Yb4Bi2O [I4/mmm] by MACE-MPA-0 (machine-learned potential) -> softest optical mode frequency at q = 0 (negative if unstable) 65.71 1/cm
InAuMg2S4 [Amm2, no. 38] by PBEsol -> mass per unit volume 4.422 g/cm³, average distance from each atom to its closest neighbor 2.410 Å
TlCsF2 [Amm2, no. 38] by TASK (remark: doubtful) -> directionally averaged hole effective mass (harmonic mean) 1.135 m₀
FeV3 [Pm-3n, no. 223] by SCAN (remark: doubtful: it includes the strain energy of another functional's geometry) -> enthalpy of formation -0.14 eV atom⁻¹
TiTaFeRh [F-43m] by r2SCAN -> C12 159.0 GPa, C44 65.98 GPa, maximum spin magnetic moment on a single atom 1.975 μ_B, ν (Hill average) 0.354, speed of sound (longitudinal, polycrystalline) 5.149 km/s, S-wave velocity of the polycrystalline material 2.448 km/s
KFr2I3 [P-3m1, no. 164], P3m1 chemical order, 33% hetero-pairs by MS2 (remark: doubtful: it includes the strain energy of another functional's geometry) -> enthalpy of formation -1.66 eV atom⁻¹
LaYO3 [R-3], at 6 GPa by WC -> average volume per atom 15.0 Å3/atom
Pd2V2GeSi [Pmc2_1, no. 26], in the Ta2Pd2GeSi lattice by r2SCAN -> average distance from each atom to its closest neighbor 2.488 Å, mean bond length between the V site and its 13 nearest neighbours 2.919 Å
MgCl2 (magnesium chloride), 2D slab, under an in-plane biaxial strain of +0.5% by TASK -> ionisation energy 8.92 eV
6H-ZnS [P63mc], +3% uniaxial strain along [11-20] by HSE06 -> calculated minimum direct band gap 3.214 eV, directionally averaged hole effective mass (harmonic mean) 0.441 m₀, E(ε) − E(0) 4.460 meV atom⁻¹, uniaxial tensile stress (negative in compression) 2.572 GPa [experiment: unstrained ZnS (6H, P63mc): band gap = 3.84 eV; unstrained ZnS (wurtzite, P63mc): hole mass = 0.6 m_e]
Ir2NiSe4 [C2/m, no. 12] by PBEsol -> average volume per atom 17.7 Å3/atom
InMnAsSe [R3m, no. 160] by r2SCAN (remark: not the ground state) -> mass per unit volume 4.944 g/cm³, average distance from each atom to its closest neighbor 2.574 Å, unit-cell parameter a 4.263 Å, lattice constant c 20.72 Å, mean bond length between the Mn site and its 4 nearest neighbours 2.578 Å
CdCuAgSiTe4 [I-4, no. 82], +1.6% biaxial strain in (001), no Poisson relaxation by HSEsol -> calculated minimum direct band gap 0.962 eV
UNi2Ge2 [I4/mmm] by PBEsol -> unit-cell parameter a 4.007 Å, lattice constant c 9.589 Å, mass per unit volume 10.80 g/cm³, average distance from each atom to its closest neighbor 2.477 Å [experiment: a = 4.095, c = 9.478 Å (ThCr2Si2 type)]
GeBr2 (germanium dibromide) [P-3m1, no. 164] by r2SCAN+rVV10 -> C33 23.40 GPa, C44 6.93 GPa, ν (Hill average) 0.272
RuNi3Al4 [P4/mmm] by HSE06 -> enthalpy of formation -0.80 eV atom⁻¹